{"formula": "SnSrTi2O6", "sg": "Fm-3m", "xc": "r²SCAN+rVV10", "calculated smallest direct gap [eV]": 1.807}
{"formula": "Be2ZnF6", "sg": "#21", "case": "(001) plane strained biaxially by +2.4%, remaining dimensions unchanged", "xc": "r2SCAN", "electron effective mass [electron masses]": 0.79}
{"formula": "PbCdSSe", "sg": "#156", "case": "-0.5% uniaxial deformation along [11-20]", "xc": "PBEsol", "remark": "doubtful", "electron effective mass [electron masses]": 0.27}
{"formula": "Ba3Si4", "sg": "#136", "case": "(110) plane strained biaxially by +1.5%, remaining dimensions unchanged", "xc": "PBEsol", "mean distance to the nearest neighbour [Å]": 2.831, "shortest distance from Si to its first shell of neighbours [Å]": 2.425, "longest distance from Si to its first shell of neighbours [Å]": 2.437}